| compound | symmetry | functional | calculated smallest direct gap [eV] |
|---|---|---|---|
| BaSrZrSnO6 | P42/m | HSE06 hybrid DFT | 5.841 |